Simulation summary

Q: What does DFT-r2SCAN give for Pb4GeSe2Te3 (space group R3m) (remark: without LO-TO splitting)?
A: The highest Γ-point phonon frequency is 149 cm⁻¹.

Task: estimate the BEEF-vdW result for Mg$_2$ScNbO$_6$ (space group Fm$\bar{3}$m) (remark: without LO-TO splitting).
Answer: highest Γ-point phonon frequency 902 cm⁻¹

Q: What does DFT-HSE06 give for La$_2$NiO$_2$ (space group I4/mmm) (remark: without LO-TO splitting)?
A: The highest Γ-point phonon frequency is 302 cm⁻¹.

Task: estimate the DFT-r2SCAN result for ordered ZnS$_{0.4}$Se$_{0.4}$Te$_{0.2}$ (space group I$\bar{4}$m2) (remark: without LO-TO splitting).
Answer: highest Γ-point phonon frequency 305 cm⁻¹

Task: estimate the DFT-r2SCAN result for Sc2O (space group P-3m1) (remark: without LO-TO splitting).
Answer: highest Γ-point phonon frequency 403 cm⁻¹

Q: What does DFT (LDA) give for GeHgSe$_2$ (space group R3m) (remark: without LO-TO splitting)?
A: The highest Γ-point phonon frequency is 254 cm⁻¹.

Q: What does DFT-PBEsol give for ZnCd$_5$Te$_6$ (space group R3) (remark: without LO-TO splitting)?
A: The highest Γ-point phonon frequency is 167 cm⁻¹.

Task: estimate the DFT-r2SCAN result for MoIr (space group P4/mmm) (remark: without LO-TO splitting).
Answer: highest Γ-point phonon frequency 164 cm⁻¹

Task: estimate the DFT-r2SCAN result for Ba$_3$Al$_4$O$_9$ (space group R$\bar{3}$m) (remark: without LO-TO splitting).
Answer: highest Γ-point phonon frequency 714 cm⁻¹

Q: What does DFT-r2SCAN give for alpha-SnS (space group Pnma) (remark: without LO-TO splitting)?
A: The highest Γ-point phonon frequency is 295 cm⁻¹.

Q: What does DFT-PBEsol give for CaAg$_2$ (space group Imma) (+3% isotropic strain within the (010) plane) (remark: without LO-TO splitting)?
A: The highest Γ-point phonon frequency is 202 cm⁻¹.

Q: What does DFT-HSE06 give for BaSnWO6 (space group P312) (remark: without LO-TO splitting)?
A: The highest Γ-point phonon frequency is 801 cm⁻¹.

Q: What does DFT-r2SCAN give for MoPt$_3$ (space group Pm$\bar{3}$m) (remark: without LO-TO splitting)?
A: The highest Γ-point phonon frequency is 170 cm⁻¹.

Task: estimate the EAM (force field) result for NiAl$_2$ (space group Fm$\bar{3}$m) (remark: without LO-TO splitting).
Answer: highest Γ-point phonon frequency 240 cm⁻¹

Task: estimate the r²SCAN+D3(BJ) result for laitakarite (Bi$_4$Se$_3$) (remark: without LO-TO splitting).
Answer: highest Γ-point phonon frequency 168 cm⁻¹

Task: estimate the PET-OMAD-S (machine-learned potential) result for LaPtGa$_3$ (space group I4mm) (remark: without LO-TO splitting).
Answer: highest Γ-point phonon frequency 224 cm⁻¹

Q: What does MACE-MPA-0 (machine-learned potential) give for Al5Sb3As2 (space group Cm) (remark: without LO-TO splitting)?
A: The highest Γ-point phonon frequency is 312 cm⁻¹.

Q: What does PET-OMAD-S (machine-learned potential) give for HfCuIn (space group Immm) (remark: without LO-TO splitting)?
A: The highest Γ-point phonon frequency is 213 cm⁻¹.

Q: What does GFN1-xTB (tight binding) give for TiSe$_2$ (space group Pbcn) (-1.6% isotropic strain within the (001) plane) (remark: doubtful: it relaxed to a cell whose proportions differ from the given one's by over 8%; without LO-TO splitting)?
A: The highest Γ-point phonon frequency is 265 cm⁻¹.

Task: estimate the PET-OMat-S (machine-learned potential) result for SnSeTe (space group C2/m) (on the lattice of PtSeTe) (remark: without LO-TO splitting).
Answer: highest Γ-point phonon frequency 201 cm⁻¹

Q: What does DFT-PBEsol give for ordered Hg$_{0.5}$Zn$_{0.5}$Se$_{0.5}$S$_{0.5}$ (space group Cc) (ε_[010] = -1.2%, uniaxial) (remark: without LO-TO splitting)?
A: The highest Γ-point phonon frequency is 309 cm⁻¹.

Task: estimate the DFT-HSE06 result for AlFeO$_3$ (space group Amm2) (remark: not the ground state; doubtful; without LO-TO splitting).
Answer: highest Γ-point phonon frequency 744 cm⁻¹

Task: estimate the GFN1-xTB (tight binding) result for rock-salt PbSe (space group Fm$\bar{3}$m) (-2.4% isotropic strain within the (110) plane) (remark: without LO-TO splitting).
Answer: highest Γ-point phonon frequency 46 cm⁻¹
Experiment gives unstrained PbSe (Fm-3m) a zone-centre TO phonon of 44 cm⁻¹ (300 K).

Task: estimate the DFT-r2SCAN result for CsNa$_2$Bi (space group Pmmn) (P = 6 GPa) (remark: doubtful: the result may have an error that comes from the set-up or the analysis; without LO-TO splitting).
Answer: highest Γ-point phonon frequency 162 cm⁻¹